a-InZnO (In:Zn = 1:2), In atom (bonded to 5 O; 3.57 Å from the defect) at an O vacancy holding one H (charge +1; as H on metal; the missing O was bonded to 2 In and 2 Zn; nearest metals Zn at 2.0 Å, In at 2.1 Å, Zn at 2.1 Å, In at 2.5 Å and Zn at 2.9 Å)
functional: r²SCAN
remark: such values missed their lab check, which had only other elements; a learned potential made the glass
quadrupole coupling C_Q of ¹¹⁵In: -187 MHz
field-gradient asymmetry η: 0.86

ordered In0.125Al0.875N [Cm, No. 8], strontium-on-aluminum substitution (Sr_Al), alloy with ordered site occupancy, 2a crystallographic site with 4 adjacent nitrogen atoms, 1.91 Å away on average
functional: DD-RSH-CAM
distance from the Sr atom to its nearest neighbour, N (charge +2): 2.30 Å
displacement of the Sr atom from the lattice site (charge +2): 0.10 Å
distance from the Sr atom to its nearest neighbour, N (charge +1): 2.31 Å
displacement of the Sr atom from the lattice site (charge +1): 0.12 Å
distance from the Sr atom to its nearest neighbour, N (charge 0): 2.33 Å
displacement of the Sr atom from the lattice site (charge 0): 0.13 Å

O vacancy near the o-HfO2(100)/a-SiO2 interface, 0.3 Å into the orthorhombic HfO2 from interface 2, total charge +1, reaction: H in the O vacancy → the vacancy + H on a nearby anion
functional: HSE06
remark: one path at one site in one model; not checked against measurements
forward barrier: 2.20 eV
reverse barrier: 1.20 eV
reaction energy (final less initial state): 1.00 eV

near-interface Ga-O bond (regular, non-defective) in SiO2 on polar-face GaN, 0.0 Å into the GaN from interface 1, the Ga face, (0001), of GaN against SiO2, total charge 0, reaction: Ga-O + H2O → Ga-OH + H-O
functional: r2SCAN+rVV10
remark: one path at one site in one model; not checked against measurements
energy of the initial state relative to the neutral site alone and H2O in the gas: -1.71 eV
energy of the transition state relative to the neutral site alone and H2O in the gas: -1.58 eV

a free-standing (111) film of 6 cation layers cut from monoclinic (P21/c) HfO2, bare, doped with 2 N for O and 1 O vacancy per 49 Å² cell, dopants in the outermost cation layer
functional: one-shot HSE06 on r2SCAN+rVV10 orbitals and geometries
remark: the same calculation in r2SCAN+rVV10 missed its lab check
segregation energy from the film's middle (negative if favorable): -0.558 eV per N

Cu [Fm-3m, No. 225], random distribution of Sb on the Cu sublattice, N_defects/N_sites = 2.9/100, static ions, directional average
functional: LDA + Kubo-Greenwood on PBEsol geometries
residual resistivity: 11.0 μΩ cm
residual resistivity per defect concentration: 3.8 μΩ cm per % of sites

hydroxyl-terminated α-Al2O3(0001) at a bridging OH coverage of 15.3 nm⁻², C atom (in a molecule with no bond to the surface; bonded to 3 H and C; one of 2 alike) of intact adsorbed acetylacetone (enol), coverage = 0.73/nm2
functional: r2SCAN ΔSCF on r2SCAN+rVV10 geometries
remark: not checked against measurements
core-level C 1s binding-energy shift (relative to C bonded to 3 H and C in gaseous Hacac, a mean over 2 such atoms): -1.24 eV
initial-state part of the C 1s shift (relative to C bonded to 3 H and C in gaseous Hacac, a mean over 2 such atoms): -0.34 eV
final-state (screening) part of the C 1s shift (relative to C bonded to 3 H and C in gaseous Hacac, a mean over 2 such atoms): -0.90 eV

clean (110) surface of tungsten, surface W atom (bonded to 10 W, and to 2 Cl of the adsorbate; 0.1 Å above the adsorbate-free surface's top heavy atom) beside the adsorbed product of the step TiCl2* → TiCl* + Cl* (earlier: TiCl4 dissociates at its bond to Cl, then the fragment gives Cl to the face), coverage = 0.88/nm2
functional: r2SCAN ΔSCF on r2SCAN+rVV10 geometries
remark: its lab check passed, but had no case like this; the product may have lower forms
core-level W 4f7/2 binding energy (from the Fermi level, calibrated to one measured line): 31.38 eV
core-level W 4f7/2 binding-energy shift (relative to the substrate's own line): -0.01 eV
initial-state part of the W 4f7/2 shift (relative to the substrate's own line): 0.21 eV
final-state (screening) part of the W 4f7/2 shift (relative to the substrate's own line): -0.22 eV

Cl-covered AlN(10-10) at a coverage of 13.0 Cl atoms/nm², starting from the clean surface, periodic surface cell, 0.93 nm² in area
functional: r2SCAN+rVV10
remark: a rebuilt layer, which a real surface needn't reach
mean Bader charge after the modification (surface N bonded to 1 Cl of the added atoms): -1.67 e
mean length of the intact back bonds to Al after the modification (surface N bonded to 1 Cl of the added atoms): 1.898 Å

elementary step SiCl2I* + * → SiCl2* + I* on Mo5Si3(110) with Si termination
functional: r2SCAN+rVV10//rev-vdW-DF2
remark: not checked against measurements
reaction energy (each species adsorbed separately): -1.39 eV

Mo(CH2CHCH2)4(ads) → Mo(CH2CHCH2)3(ads) + CH2CHCH2(ads) on H-covered Mo(110), initial H coverage 11.4 atoms nm⁻², slab area 1.75 × 10⁻¹⁴ cm² per cell
functional: harmonic transition-state theory on r2SCAN+rVV10//rev-vdW-DF2
remark: the same calculation in rev-vdW-DF2 missed its lab check on clean surfaces' barriers; any barrier to entering the layer is left out; may be too fast, as any rise to the separated fragments isn't counted
log10 of the reaction probability per collision from the gas (300 °C, if the layer doesn't block it): 0.0

overall reaction Ni(CO)4 (g) + Al(CH3)3 (g) → NiAl (s) + 4CO (g) + 3CH3 (g)
functional: optB88-vdW//rev-vdW-DF2
remark: this method missed its lab check, putting depositions too far uphill
electronic reaction energy: 6.86 eV
reaction free energy with each gas at 1 bar (200 °C): 3.22 eV
reaction free energy with each gas at 1 bar (300 °C): 2.55 eV
reaction free energy with each gas at 1 bar (400 °C): 1.90 eV

Ga2O3 in the amorphous phase, O atom (neighbours Ga at 1.91 Å (which has 5 O), Ga at 1.92 Å (4 O), Ga at 1.96 Å (4 O); 2.16 Å from the defect) at an O vacancy (charge +2; the missing O was bonded to 3 Ga; nearest metals Ga at 1.9 Å, Ga at 2.4 Å, Ga at 2.7 Å, Ga at 3.0 Å and Ga at 3.2 Å), spectral broadening 1 eV, measured ZnO peak used as the energy calibration standard
functional: LAK with a full core hole on r2SCAN geometries
remark: such values missed their lab check; a learned potential made the glass
onset of the O K-edge absorption (where the cross-section reaches 0.25 Mb): 532.73 eV
centroid of the O K-edge absorption (over 528 to 548 eV): 538.45 eV
peak energy of the O K-edge absorption (1st of 3 peaks): 534.1 eV
peak energy of the O K-edge absorption (2nd of 3 peaks): 537.5 eV
peak energy of the O K-edge absorption (3rd of 3 peaks): 541.7 eV

α-quartz SiO2 [P3221], interstitial B, net spin 0 μB at charge -1 and 1 μB at charge -2, in a metastable form at charge -2
functional: HISS
remark: such values missed their lab check
relaxation energy (charge -1, from the geometry of charge -2): 1.34 eV
Huang Rhys factor (charge -1, from the geometry of charge -2): 43
effective phonon energy (charge -1, along the -1/-2 configuration coordinate): 25 meV
relaxation energy (charge -2, from the geometry of charge -1): 1.34 eV
Huang Rhys factor (charge -2, from the geometry of charge -1): 35
effective phonon energy (charge -2, along the -1/-2 configuration coordinate): 31 meV

dissociation of adsorbed Ir(CH2CHCH2)(CO)3 into adsorbed Ir(CH2CHCH)(CO)3 and H on CH2CHCH2-precovered Ir(211) (2.2 CH2CHCH2 per nm²), slab area 1.82 × 10⁻¹⁴ cm² per cell
functional: r2SCAN+rVV10//rev-vdW-DF2
remark: the same calculation in rev-vdW-DF2 missed its lab check on clean surfaces' barriers; it may split as it lands
activation barrier from the adsorbed reactant: 0.50 eV

reaction HCOOH* → HCO* + OH* on Rh(111) precovered with 1.3 hfac per nm², 1.57 nm² cell, hfac: hexafluoroacetylacetonate
functional: rev-vdW-DF2
remark: this method missed its lab check on clean surfaces' barriers; the barrier may be too high, as the path starts above the reactants' lowest state; the clean surface's value is doubtful; the clean surface's cell may differ in width
energy of the transition state less that on the clean surface, both relative to the gas: -0.09 eV

amorphous InGaZnO4 (cooled at 3 K/ps), Ga atom (bonded to 5 O; 2.48 Å from the defect) at interstitial H (charge +1; as a hydroxyl; nearest metals Ga at 2.5 Å, In at 2.7 Å, Ga at 2.9 Å, In at 3.1 Å and Zn at 3.1 Å)
functional: r²SCAN
remark: not checked against measurements; a learned potential made the glass; without the cell's charged background, about 0.2 eV higher per unit of positive charge; with the core hole its sign may differ
initial-state Ga 1s binding-energy shift (relative to its element's mean in the defect-free film): 0.46 eV
initial-state Ga 1s binding-energy shift (relative to the same atom without the defect): 0.38 eV

InN (P63mc) at a doping level of 2.0×10²¹ cm⁻³ (6.25% substitution of N by Te), neutral dopants on a regular lattice, r2SCAN cell of the dopant-free crystal, SOC off
functional: TASK on r2SCAN geometries
remark: the same calculation in HSE06 missed its lab check
calculated change in the band gap on doping (between the host-like band edges): -0.319 eV

a-GaZnO (Ga:Zn = 5:1), O atom (bonded to 3 Ga; 2.99 Å from the defect) at an O vacancy holding one H (charge +1; as H on metal; the missing O was bonded to 3 Ga and 1 Zn; nearest metals Ga at 1.7 Å, Ga at 2.1 Å, Ga at 2.3 Å, Zn at 2.8 Å and Ga at 3.5 Å)
functional: LAK on r2SCAN geometries
remark: such values missed their lab check; a learned potential made the glass
quadrupole coupling C_Q of ¹⁷O: 3.65 MHz

amorphous In-Ga-Zn oxide (In:Ga:Zn = 1:4:1), Ga atom (bonded to 5 O at 1.83 to 2.17 Å) (the lower in coupling of 2 such), defect-free, quenched sample 7
functional: r²SCAN
remark: such values missed their lab check; a learned potential made the glass
quadrupole coupling C_Q of ⁷¹Ga: 17.8 MHz
field-gradient asymmetry η: 0.34

fluorine interstitial defect in a-In-Ga-O, In/Ga = 1/5, site-averaged value
functional: HISS
remark: a learned potential made the glass; not checked against measurements; a lower hop is often missed; one hop doesn't show how mobile it is
lowest single-hop barrier (charge -1, F moves to another place): 0.93 eV

amorphous 3:2:1 indium-gallium-zinc oxide, Ga atom (bonded to 4 O; 3.63 Å from the defect) at an O vacancy holding one H (charge -1; as H on metal; the missing O was bonded to 2 In, 1 Ga and 1 Zn; nearest metals Ga at 1.6 Å, In at 2.1 Å, In at 2.2 Å, Zn at 2.9 Å and Zn at 3.0 Å)
functional: r²SCAN
remark: such values missed their lab check; a learned potential made the glass; it may ionize in a larger cell; metals trap two of the electrons, and in HSE06 such forms are almost never as stable as charge +1
quadrupole coupling C_Q of ⁷¹Ga: -10.4 MHz
field-gradient asymmetry η: 0.18

zincblende InP [F-43m, No. 216], aluminum at an interstitial site (Al_i), q = +2, S = 1/2, n_def = 1 × 10²⁰ cm⁻³, no scattering by free electrons or holes
functional: HSE06 (partly with r2SCAN force constants) + T-matrix and Boltzmann transport
remark: the same calculation in r2SCAN missed its lab check on dopants that give free carriers; the defect's scattering is probably a little low; leaves out scattering by the defect's spin or reorientation
lattice thermal conductivity at 300 K (with only the defect's force-constant change, as if it had no mass): 30.7 W/(m K)

bare Cu2O(111), surface O atom (bonded to Cu, and to C and Al of the adsorbate; 1.1 Å above the adsorbate-free surface's top heavy atom) beside reacted AlMe2(OiPr) (split into C4H10AlO (on Cu and O) and CH3 (on O)), coverage 0.81 per nm²
functional: r2SCAN+rVV10
remark: another termination may be more stable; the surface is metastable, as it has a lower form; includes a rearrangement of the slab; other products may be lower
bond length O-Cu: 1.87 Å
bond length O-C (to the adsorbate): 1.43 Å
bond length O-Al (to the adsorbate): 1.82 Å

amorphous 2:1:3 indium-gallium-zinc oxide, O atom (bonded to 3 In; to 4 In without the defect; 3.70 Å from the defect) at interstitial H (charge +1; as a hydroxyl; nearest metals Zn at 2.4 Å, Zn at 2.5 Å, In at 2.5 Å, Ga at 2.7 Å and In at 2.7 Å)
functional: r²SCAN
remark: such values missed their lab check; a learned potential made the glass; includes a lasting rearrangement of the glass
quadrupole coupling C_Q of ¹⁷O: 4.60 MHz
field-gradient asymmetry η: 0.78

Si–H bond of SiH2(GeH3)–H, a SiGe cluster model, cleaved by HF with H3O⁺ in water, with 3 extra waters treated explicitly, 1 mol L⁻¹ preassembled etchant, direct pathway involving no adduct
functional: ωB97M-V/SMD//B3LYP-D4
remark: this method missed its lab check
Gibbs energy barrier at 25 °C (largest rise from the reactants or any minimum reached first): 97.9 kJ/mol
log10 of the Eyring rate per bond in s⁻¹ (25 °C, 1 mol/L of preassociated etchant): -4.4

ZrO2:(Sc,V) in the polar Pca2₁ phase, on 3.12% and 3.12% of cation sites respectively, zero stress, single Zr30ScVO64 SQS cell, homogeneous polarization switching with polar and spacer layers interchanged
functional: r²SCAN
remark: the same calculation in r2SCAN+rVV10 missed its lab check; real films switch at far lower fields
intrinsic coercive field from the path's steepest slope (forward): 8.3 MV/cm
intrinsic coercive field from the path's steepest slope (backward): 8.5 MV/cm

aqueous Si-N scission with HF2⁻ as the etching species (SiF3-NHSi(CH3)3 cluster for SiCN), 3 extra explicit H2O, [etchant] = 1 M, associative pathway
functional: ωB97M-V/SMD//B3LYP-D4
remark: this method missed its lab check
Gibbs energy of the fourth transition state relative to the separated reactants (Si-N breaks and H transfer, 25 °C): -15.1 kJ/mol
Gibbs energy of the product complex relative to the separated reactants (25 °C): -86.1 kJ/mol

TiC [Fm-3m], He trapped at a vacancy of C, He next to 6 Ti and 12 C
functional: r²SCAN
shortest He-Ti distance: 2.35 Å
shortest He-C distance: 3.04 Å
distance of He from the nearest ideal C site (a vacated one): 0.00 Å

N-vacancy defect near the interface between HfO2 and GaN(0001), 3.5 Å into GaN from interface 2, N-polarity (000-1) face of GaN touching HfO2, 4 bonds to Ga
functional: HSE06
remark: one site in one model; a metastable level; this method missed its lab check
vertical level above valence band of GaN (charge +2 to +1): 1.75 eV
relaxation energy after the vertical transition (charge +2 to +1): 1.04 eV
vertical level above valence band of GaN (charge +1 to +2): -0.20 eV
relaxation energy after the vertical transition (charge +1 to +2): 0.92 eV
mass-weighted displacement ΔQ between the charge states (+2/+1): 3.7 amu^½ Å

diamond cubic Si, substitutional selenium impurity complexed with a substitutional bismuth impurity (Se_Si–Bi_Si), charge 0, spin 1/2, about C3v symmetry, nucleus: Si with 4 Si at 2.34 to 2.36 Å, 5.79 Å from the atom with the most spin, mean of 3 alike
functional: DD-PBE0 on HSE06 geometries
remark: probably depends on the cell's size; the isotropic part lacks core polarization
isotropic ²⁹Si hyperfine coupling a: -19.2 MHz
axial ²⁹Si hyperfine coupling b (A∥ = a + 2b): -0.48 MHz

Al-doped ZnSe (F-43m, 6.25% of Zn sites substituted, 1.4×10²¹ cm⁻³), periodically doped with neutral impurities, r2SCAN cell parameters from before doping
functional: r²SCAN
remark: not checked against measurements; rough, as the carriers share unlike valleys
mean linear lattice strain if the cell were freed: 0.517 %
linear lattice strain per dopant density: 3.76 Å³
calculated change in the band gap from the dopants' lattice strain alone: -0.067 eV